According to DFT-HSE06, a Cu–Zr defect pair (Cu_i–Zr_Hf) in monoclinic hafnia (space group P2_1/c, monoclinic) (charge 0, spin 1/2, about C1 symmetry, nucleus: O with 1 Cu at 1.95 Å and 3 Hf at 2.11 to 2.17 Å, 4.03 Å from the atom with the most spin) (remark: this charge is never the stable one) has an isotropic ¹⁷O hyperfine coupling a of -24.4 MHz, an axial ¹⁷O hyperfine coupling b (A∥ = a + 2b) of -9.21 MHz, a quadrupole coupling eQVzz/h of ¹⁷O of -1.95 MHz, a field-gradient asymmetry η of 0.59, a net spin on the atom (in its Voronoi cell) of 0.056 electrons and a net s spin on the atom (in its PAW sphere) of 0.003 electrons.